Q: What does r²SCAN+rVV10 give for the reaction Si-O + HCl → Si-Cl + H-O of one molecule with one Si-O bond in non-crystalline Si4O5N2 (attack on Si bonded to 3 O and 1 N, cleaving one typical 1.62 Å bond to O that bridges 2 Si at 124°) (remark: this method missed its lab check on reaction energies; a learned potential made the glass; the attacked bond doesn't fully break)?
A: The product-state energy with the free molecule plus empty glass as the zero of energy (negative = more stable) is 1.54 eV.

Task: estimate the RPBE//r²SCAN+rVV10 result for the reaction N-H* + N-Al(NH2)2* → (N)2Al(NH2)* + NH3 (condensation; following N-H* + AlMe3 → N-AlMe2* + CH4 and then N-AlMe2* + NH3 → N-AlMe(NH2)* + CH4 and then N-AlMe(NH2)* + NH3 → N-Al(NH2)2* + CH4; the grafted Al is bonded to one N and one NH2 of the surface) on AlN(10-10) terminated by Al–NH2 and N–H groups (one per surface Al and N, respectively) (0.93 nm² surface cell) (remark: not checked against measurements).
Answer: reaction energy at the most stable site found, to the separated products 0.86 eV

Q: What does optB88-vdW//rev-vdW-DF2 give for the CH3OH* → CH3O* + H* step on the (10-15) facet of Ru precovered with 2.2 TMM per nm² (1.35 nm² cell, tmm: trimethylenemethane) (remark: not checked against measurements; the layer rearranges into a lower form than its reference; the layer has a lower arrangement that the search missed; the search may have missed a lower arrangement of the layer)?
A: The reaction energy with each species adsorbed separately is -0.89 eV.

Q: What does optB88-vdW//rev-vdW-DF2 give for the reaction AlH3Cl* → AlH3* + Cl* on Al/Ru-terminated RuAl(110) (remark: this method puts whole depositions too far uphill)?
A: The reaction energy with each species adsorbed separately is -0.34 eV.